First-principles data

crystal, symmetry, system, theory, result
AcIrSbO, P4/nmm, Mössbauer signal from 193Ir nuclei, r²SCAN, iridium isomer shift referenced to metallic iridium -1.06 mm/s
MgIr4Si6, I-42m, Mössbauer signal from 193Ir nuclei, r²SCAN, iridium isomer shift referenced to metallic iridium 0.52 mm/s
Ti3Ir, Immm, 193Ir Mössbauer spectrum, r²SCAN, iridium isomer shift referenced to metallic iridium 1.73 mm/s
LaNiIrSnP, P4/nmm, Mössbauer signal from 193Ir nuclei, r²SCAN, iridium isomer shift referenced to metallic iridium -0.80 mm/s
La3Mg3Ir2Au, P-62m, Mössbauer signal from 193Ir nuclei, r²SCAN, iridium isomer shift referenced to metallic iridium 2.24 mm/s
Sr2IrZn2, C2/m, 193Ir Mössbauer spectrum, r²SCAN, iridium isomer shift referenced to metallic iridium 1.24 mm/s
Y2Rh3IrGe4, P-4m2, Mössbauer signal from 193Ir nuclei, r²SCAN, iridium isomer shift referenced to metallic iridium -0.52 mm/s
MgRhIrGe, F-43m, Mössbauer signal from 193Ir nuclei, r²SCAN, iridium isomer shift referenced to metallic iridium -0.96 mm/s; Mössbauer quadrupole splitting of iridium 0.00 mm/s
SrIrV2O8, P-3m1, Mössbauer signal from 193Ir nuclei, r²SCAN, iridium isomer shift referenced to metallic iridium -0.86 mm/s
IrPd2Pt9, P4/mmm, Mössbauer signal from 193Ir nuclei, r²SCAN, iridium isomer shift referenced to metallic iridium -0.68 mm/s
IrTaO4, I41md, 193Ir Mössbauer spectrum, r²SCAN, iridium isomer shift referenced to metallic iridium -2.15 mm/s
RaIrF6, R-3, Mössbauer signal from 193Ir nuclei, r²SCAN, iridium isomer shift referenced to metallic iridium -1.64 mm/s